Computed values

DFT-r2SCAN gives CaRuN (P42/mmc) a density of 5.449 g/cm^3, a ⟨d_NN⟩ of 2.090 Å, a lattice parameter a of 3.754 Å, a lattice parameter c of 6.711 Å and a mean distance d_avg of the 2 nearest atoms from the Ru site of 1.877 Å.

DFT-r2SCAN predicts that trigonal MgZn2Te3 (P3m1) has a density of 4.928 g/cm^3, a ⟨d_NN⟩ of 2.669 Å, a lattice parameter a of 4.394 Å, a lattice parameter c of 10.84 Å and a mean distance d_avg of the 4 nearest atoms from the Te site of 2.698 Å.

DFT-r2SCAN gives Na8SF6 (R-3) a density of 2.355 g/cm^3, a ⟨d_NN⟩ of 2.233 Å, a lattice parameter a of 9.581 Å, a lattice parameter c of 8.779 Å and an average first-shell bond length around the Na site of 2.201 Å.

DFT-r2SCAN predicts that NbMo3 (P42/mmc) has a density of 9.624 g/cm^3, a ⟨d_NN⟩ of 2.612 Å, a lattice parameter a of 5.076 Å, a lattice parameter c of 5.100 Å and an average first-shell bond length around the Mo site of 2.920 Å.

DFT-HSE06 gives rhombohedral Ca2Cd2ZnTe5 (R3m) a density of 4.472 g/cm^3, a ⟨d_NN⟩ of 2.831 Å, a lattice parameter a of 4.681 Å, a lattice parameter c of 59.20 Å and a mean distance d_avg of the 4 nearest atoms from the Ca site of 3.020 Å.

DFT-r2SCAN predicts that rhombohedral ordered Cs0.5K0.5H (R3m) has a density of 2.687 g/cm^3, a ⟨d_NN⟩ of 2.939 Å, a lattice parameter a of 4.138 Å, a lattice parameter c of 21.75 Å and a mean distance d_avg of the 6 nearest atoms from the Cs site of 3.115 Å.

DFT-r2SCAN predicts that cubic BaO (F-43m) has a density of 4.895 g/cm^3, a ⟨d_NN⟩ of 2.566 Å, a lattice parameter a of 5.925 Å and a minimum nearest-neighbour distance for Ba of 2.566 Å. Experimentally, BaO (Fm-3m) has a density of 5.992 g/cm³.

DFT-PBEsol predicts that tetragonal Y2PdN2 (I4/mmm) has a density of 7.054 g/cm^3, a ⟨d_NN⟩ of 2.158 Å, a lattice parameter a of 3.411 Å, a lattice parameter c of 12.64 Å and a mean distance d_avg of the 2 nearest atoms from the Pd site of 2.078 Å.

DFT-r2SCAN gives orthorhombic CoPd3Si8 (Cmmm) a density of 5.593 g/cm^3, a ⟨d_NN⟩ of 2.374 Å, a lattice parameter a of 7.945 Å, a b lattice parameter of 11.45 Å, a lattice parameter c of 3.935 Å and a mean distance d_avg of the 8 nearest atoms from the Pd site of 2.477 Å.

DFT-HSE06 predicts that Na2YCuI5Br (P1) has a density of 4.003 g/cm^3, a ⟨d_NN⟩ of 2.754 Å, a lattice parameter a of 7.671 Å, a b lattice parameter of 7.684 Å, a lattice parameter c of 8.518 Å and a mean distance d_avg of the 3 nearest atoms from the Cu site of 2.568 Å.

DFT-r2SCAN predicts that Hf2Zr3TaCu2 (I4mm) has a density of 10.06 g/cm^3, a ⟨d_NN⟩ of 2.857 Å, a lattice parameter a of 4.431 Å, a lattice parameter c of 15.78 Å, an average bond length from Zr to its 13 closest atoms of 3.074 Å and an average bond length from Ta to its 13 closest atoms of 3.030 Å.

r2SCAN+D3(BJ) gives monoclinic ZrSnS4 (P2/m) a density of 4.061 g/cm^3, a ⟨d_NN⟩ of 2.554 Å, a lattice parameter a of 5.903 Å, a b lattice parameter of 3.654 Å, a lattice parameter c of 6.415 Å and a β (conventional cell) of 91.50 degrees.

DFT-r2SCAN predicts that monoclinic RaO2 (C2/m) has a density of 7.897 g/cm^3, a ⟨d_NN⟩ of 1.906 Å, a lattice parameter a of 8.014 Å, a b lattice parameter of 3.943 Å, a lattice parameter c of 3.945 Å and a β (conventional cell) of 119.5 degrees.

DFT-r2SCAN gives orthorhombic LaCuTe2 (Pmma) a density of 5.696 g/cm^3, a ⟨d_NN⟩ of 2.830 Å, a lattice parameter a of 6.442 Å, a b lattice parameter of 6.399 Å, a lattice parameter c of 6.472 Å and an average first-shell bond length around the Te site of 2.975 Å.

DFT-r2SCAN gives hexagonal Ti4GaC2As (P-6m2) a density of 5.554 g/cm^3, a ⟨d_NN⟩ of 2.280 Å, a lattice parameter a of 3.131 Å, a lattice parameter c of 12.68 Å and a mean distance d_avg of the 3 nearest atoms from the Ti site of 2.136 Å.

DFT-PBEsol gives monoclinic HfTa3Rh4 (Cm) a density of 14.79 g/cm^3, a ⟨d_NN⟩ of 2.624 Å, a lattice parameter a of 5.739 Å, a b lattice parameter of 9.096 Å, a lattice parameter c of 5.361 Å and a β (conventional cell) of 114.6 degrees.

DFT-r2SCAN predicts that rhombohedral Rb2LuGaBr6 (R-3) has a density of 4.103 g/cm^3, a ⟨d_NN⟩ of 2.919 Å, a lattice parameter a of 8.175 Å, a lattice parameter c of 18.78 Å and a mean distance d_avg of the 6 nearest atoms from the Lu site of 2.742 Å.

DFT-r2SCAN gives MgO (Fm-3m) (+1.6% uniaxial strain along [110]) a density of 3.564 g/cm^3, a ⟨d_NN⟩ of 2.092 Å, a shortest bond length from O to its first coordination sphere of 2.092 Å, a d_max from O to its first coordination shell of 2.118 Å and a strain averaged over the two transverse directions of -0.265 %. When unstrained MgO (magnesia, Fm-3m) is measured, the density is 3.58 g/cm³.

DFT-r2SCAN gives cubic CaAg5 (F-43m) a density of 8.057 g/cm^3, a ⟨d_NN⟩ of 2.917 Å, a lattice parameter a of 7.817 Å and a mean distance d_avg of the 16 nearest atoms from the Ca site of 3.278 Å.

DFT-r2SCAN predicts that RbBe3ZnPAs2 (Pmm2) has a density of 4.021 g/cm^3, a ⟨d_NN⟩ of 2.456 Å, a lattice parameter a of 3.802 Å, a b lattice parameter of 3.869 Å, a lattice parameter c of 10.07 Å and a mean distance d_avg of the 4 nearest atoms from the Be site of 2.337 Å.

DFT-r2SCAN gives monoclinic Ta2TiN3 (Cm) a density of 11.99 g/cm^3, a ⟨d_NN⟩ of 2.184 Å, a lattice parameter a of 7.577 Å, a b lattice parameter of 2.925 Å, a lattice parameter c of 5.789 Å and a β (conventional cell) of 102.8 degrees.

DFT-PBEsol predicts that CsNaPdO2 (C2/m) has a density of 5.186 g/cm^3, a ⟨d_NN⟩ of 2.270 Å, a lattice parameter a of 10.85 Å, a b lattice parameter of 5.897 Å, a lattice parameter c of 6.057 Å and a β (conventional cell) of 103.3 degrees.

DFT-r2SCAN predicts that rhombohedral YCu2Al (R-3m) has a density of 5.777 g/cm^3, a ⟨d_NN⟩ of 2.584 Å, a lattice parameter a of 4.261 Å and a mean distance d_avg of the 10 nearest atoms from the Cu site of 2.735 Å.

DFT-r2SCAN predicts that monoclinic SnSi3Ge2N8 (Pm) has a density of 4.561 g/cm^3, a ⟨d_NN⟩ of 1.772 Å, a lattice parameter a of 7.869 Å, a b lattice parameter of 3.046 Å, a lattice parameter c of 7.974 Å and a β (conventional cell) of 118.7 degrees.